Calculated properties

F on O's site in a stack of amorphous HfO2 and amorphous SiO2 between TiN(001) electrodes with 1.7 more O per nm², interface 2 (with the amorphous SiO<sub>2</sub>), 2.1 Å from the electrode's outermost plane, site with 1 Si + 1 Ti neighbours, 8.6×10¹³ per cm²
functional: DFT-PBEsol
remark: one site in one model
number of electrons donated to the metal gate by the defect, Bader partitioning: 0.41
Bader effective charge of the F atom (negative = electrons gained): -0.87 e

Σ67 (337)[1-10] symmetric tilt grain boundary in diamond-cubic C
functional: DFT-PBEsol
remark: from thin grains and few k-points, so it can be tenths of an eV off; a lower structure may exist
highest occupied eigenvalue relative to the bulk VBM: -0.28 eV
lowest empty level relative to the bottom of the bulk conduction band: -0.34 eV

freestanding anatase (I41/amd) TiO<sub>2</sub> (100) slab with 8 cation layers, 2×1 cell, with 4 × (O replaced by 2 F) on each face per 72 Å² cell
functional: one-shot HSE06 on r2SCAN+rVV10 orbitals and geometries
remark: this method missed its lab check; the k-mesh can miss a band edge
depth of the bulk valence band maximum below the average of the two surface vacuum levels: 10.40 eV

A15 Mo<sub>3</sub>Ge (space group Pm-3n)
functional: RPBE + Boltzmann transport
remark: the same calculation in r2SCAN missed its lab check
carrier mean free path of the electrons at 295 K, as the ρλ product over the electron-phonon resistivity: 5.71 nm
current-weighted electron MFP at 295 K: 5.91 nm

bixbyite In2O3 (space group Ia-3), C on O's site next to a vacancy of O, in its lowest form at each charge
functional: DD-r2SCAN
remark: not checked against measurements
P<sub>min</sub> (q = 0), lowest principal value of the elastic dipole tensor P<sub>ij</sub> (P > 0 for expansion): 6.3 eV
intermediate eigenvalue of the elastic dipole tensor in charge state 0 (positive for lattice expansion): 10.7 eV
maximum eigenvalue of the elastic dipole tensor P<sub>ij</sub> for q = 0 (positive = expansive): 12.7 eV

CaRhIn4 (space group Pmma), r2SCAN structure, axes b < c < a
functional: r2SCAN + Boltzmann transport with a constant mean free path
remark: this method missed its lab check
ordinary R<sub>H</sub> (B ∥ a, B → 0, 295 K): 7.26 ×10⁻¹⁰ m³/C
ordinary low-field Hall coefficient R<sub>H</sub> for B ∥ b at 295 K (negative for electrons): 3.52 ×10⁻¹⁰ m³/C
R<sub>H</sub> (ordinary, B → 0, B ∥ c, T = 295 K, negative if electron-like): 9.49 ×10⁻¹⁰ m³/C
directionally averaged low-field Hall coefficient R<sub>0</sub> at T = 295 K: 6.76 ×10⁻¹⁰ m³/C

amorphous In-Ga-Zn oxide (In:Ga:Zn = 2:1:3), O atom (neighbours Zn at 1.96 Å (which has 4 O), In at 2.06 Å (5 O), In at 2.20 Å (6 O), In at 2.23 Å (4 O); 2.74 Å from the defect) at an O vacancy (charge +1; the missing O was bonded to 2 In and 2 Zn; nearest metals Zn at 2.0 Å, In at 2.0 Å, In at 2.4 Å, Zn at 2.8 Å and In at 3.4 Å)
functional: DFT (r2SCAN)
remark: not checked against measurements; a learned potential made the glass; it may ionize in a larger cell; this form is never the stable one in HSE06
¹⁷O Fermi contact term: -52.1 MHz
smallest-magnitude principal value of the ¹⁷O hyperfine tensor: -42.1 MHz
oxygen-17 principal hyperfine parameter A of intermediate magnitude: -42.4 MHz
¹⁷O HFC tensor principal value of greatest magnitude: -71.9 MHz

Fe grain-boundary diffusion in fcc Cu along the Σ5 (210)[001] symmetric tilt boundary
functional: RPBE
remark: the same calculation in r2SCAN missed its lab check
segregation energy from the Cu lattice interior, most stable bulk site as reference (negative = stable segregation): -0.02 eV